GaCu2Ca2 [Immm, orthorhombic], (310) facet by r2SCAN => surface energy 0.90 J/m2
Al2Ge3O9 [P321, trigonal], carriers: electrons by HSE06 => electron mass in HSE06, in the lightest direction 0.41 mₑ, electron mass in HSE06, in the heaviest direction 0.54 mₑ, assured density-of-states mass of the electrons in HSE06 0.48 mₑ, complexity factor of the electrons in HSE06 1, assured complexity factor of the electrons in HSE06 1, least vertical distance from the electrons' band to the next, near its edge, in HSE06 1.71 eV
OsAsP [Pmn21, orthorhombic] by r2SCAN => density 10.31 g/cm³, energy above competing phases 3 meV/atom, cohesive energy 5.23 eV/atom
TiHf2MgN4 [P-3m1, trigonal] by r2SCAN => formation energy -1.79 eV/atom
Ga3TlO6 [Pna21, orthorhombic] by r2SCAN => volume 11.3 Å³/atom
Sn2GeO6 [P321, trigonal] by r2SCAN => theoretical band gap 2.26 eV
gadolinium tantalate (GdTaO4) [P2/c, monoclinic], (010) facet by r2SCAN => adsorption energy of H2O on a metal or metalloid ion -0.98 eV, adsorption energy of NH3 on a metal or metalloid ion -1.01 eV, adsorption energy of H2O on a metal or metalloid ion less that of NH3 0.03 eV
SrLa3W3ReN12 [R3] by r2SCAN => net magnetic moment 0.00 μB/atom
MgSe [Pa-3] by HSE06 => theoretical band gap 2.68 eV; vs measured: MgSe (zinc blende, F-43m): band gap = 4.05 eV (300 K)
GeAsS3F [C2/m, monoclinic] by r²SCAN+rVV10 => shear modulus 12 GPa, Young's modulus 29 GPa
ThGe2 [Cmcm], (001) surface by r2SCAN => work function 3.71 eV
TiTa2Si6 [C222] by r2SCAN => volume 14.3 Å³/atom
CuSm2RbS4 [Cmcm, orthorhombic] by HSE06 (remark: 4f levels left out) => theoretical band gap 1.87 eV
Al3NiCu4S8 [P-4, tetragonal] by r2SCAN => density 3.73 g/cm³, energy above competing phases 11 meV/atom, cohesive energy 4.23 eV/atom
AlPd4Ca [I4/mmm, tetragonal] by r2SCAN => density 8.44 g/cm³, energy above competing phases 40 meV/atom, cohesive energy 4.41 eV/atom, states at Fermi level 0.41 per eV per atom
6H-boron nitride, (11-20) facet by r²SCAN+rVV10 => ionization energy 6.92 eV